First-principles data

Zr3NbBi, (001)-cut slab, about 11 Å thick, orientation given in the ordered crystal's axes, with tin in place of the outermost bismuth by rMS-RPBEl → work function 4.21 eV
Y6IrRhO14 (space group C2) by PBEsol → volume 12.7 Å³ per atom
ScNbAs (space group P4/nmm), Mo-on-Nb substitution, 1/8 substitution by PBEsol → density of states within about 0.4 eV of the Fermi level 0.613 states/eV per atom
MgZn6Se7 (space group R3m), neutral Se vacancy (site 2 of 7), 42 atoms per supercell, pure elements as reference by PET-OMat-S+D3(BJ) (machine-learned potential) → defect formation energy 3.48 eV
Ag2ZnSiO4 (space group Pc), Ru-on-Ag substitution (site 2 of 2), dopant: Ru, 25% by HSE06 → theoretical widest gap near the Fermi level 1.715 eV, theoretical gap between filled and empty levels 1.715 eV, net spin moment of the cell 3 μB, largest spin moment on one atom 2.068 μB
Cs2PdS2 (space group Cmc21), (010)-oriented surface, thickness t = 12.5 Å by HSE06 → electron affinity 1.61 eV
LiSrP (space group P-6m2), Lu-on-Sr substitution, 1/8 substitution by optPBE-vdW (remark: doubtful: the moment doesn't fit the electron count, so bands are partly filled on this k-mesh) → net spin moment of the cell 0.851 μB, largest spin moment on one atom 0.040 μB
SrLa2S2F4 (space group I4/mmm), (100) surface, 8.0 Å film by r2SCAN+SOC → theoretical band gap 2.84 eV
Sc2Pt5Zn (space group Pbam), (100)-oriented surface, thickness t = 13.9 Å by HSE06 (remark: doubtful: it includes the strain energy of another functional's geometry) → surface energy 2.08 J/m²
CdHg2ZnS4 (space group R3m), neutral S vacancy (next to 3 Cd and 1 Hg), simulation box of 32 atoms by r2SCAN → mean outward shift of the defect site's first shell of neighbours -0.267 Å, largest shift of a host atom 1.475 Å
Pb3Sn2SeTe4 (space group I4/mmm) by HSE06 → theoretical smallest direct gap 0.368 eV
LaFe5Al7 (space group C2), Au-on-Fe substitution (next to 7 Al and 3 Fe), 1/10 substitution by HSE06 → density of states within about 0.4 eV of the Fermi level 0.283 states/eV per atom, spin polarisation near the Fermi level -22.82 %, net spin moment of the cell 22.66 μB, largest spin moment on one atom 2.969 μB
Zr2TiN2 (space group C2/m), (010)-oriented surface, thickness t = 9.2 Å by WC (remark: doubtful: it includes the strain energy of another functional's geometry) → surface energy 1.90 J/m²
V2AuS4 (space group Imm2) by WC → density of states within about 0.2 eV of the Fermi level 0.699 states/eV per atom
HfTiZr2O2 (space group Pm) by BEEF-vdW → density of states within about 0.4 eV of the Fermi level 0.378 states/eV per atom, energy of mixing from HfZrO and TiZrO in the P3m1 structure 5.823 meV/atom
Na2PdH6 (space group Fm-3m), (111)-oriented surface, thickness t = 12.5 Å by WC → electron affinity 2.56 eV
roterbärite (CuPdBiSe3), (001)-oriented surface, thickness t = 20.0 Å by r2SCAN → ionization potential 5.20 eV
In6GaP4As3 (space group P1), Sb-on-P substitution (site 1 of 4), 1/8 substitution by r2SCAN → theoretical widest gap near the Fermi level 0.441 eV, theoretical gap between filled and empty levels 0.441 eV
BaZn3P3 (space group Pm-3n), Cd-on-Zn substitution, 1/12 substitution by r2SCAN → density of states within about 0.4 eV of the Fermi level 0.180 states/eV per atom
Sc3Pt2Ga3 (space group P-62m), (10-10)-oriented surface, thickness t = 18.3 Å by PBEsol → surface energy 1.72 J/m²
AlB2PAs2 (space group Imm2) by HLE17 → mean electron mass 0.49 electron masses
LaIrZn (space group Pnma), (001)-oriented surface, thickness t = 12.3 Å by r2SCAN → surface energy 1.19 J/m²
CaCo3B2 (space group P6/mmm) by r2SCAN → lattice constant a 5.167 Å, lattice constant c 2.739 Å
TiVO4 (space group Imm2), (010)-oriented surface, thickness t = 7.5 Å by PBEsol → work function 4.58 eV
ordered PtS0.75Se1.25 (space group Pm), atomically thin sheet, 2-layer stack by r2SCAN-L (remark: doubtful) → ionization potential 5.23 eV
La6GeBi2Te3 (space group C2/m), neutral antisite Ge on the Bi sublattice, simulation box of 36 atoms by LDA → density of states within about 0.4 eV of the Fermi level 0.338 states/eV per atom
BaSr2V3O9 (space group P-3m1) by HSE06 → theoretical band gap 0.00 eV
KLi2As (space group Pmmn) by HSE06 → theoretical band gap 1.36 eV
Sc3Cu3SiGe2 (space group P31m) by PBEsol → density of states within about 0.4 eV of the Fermi level 0.241 states/eV per atom
Nb2CN (space group P63/mmc), (11-20) surface, 7.8 Å film by r2SCAN → theoretical band gap 0.00 eV
SbS2 (space group C2/m), atomically thin sheet, 1 ML by HSE06+D3 → cleavage energy 0.27 J/m²
Au3In2Bi2 (space group C2/m), (001)-oriented surface, thickness t = 17.2 Å by optB88-vdW → work function 4.08 eV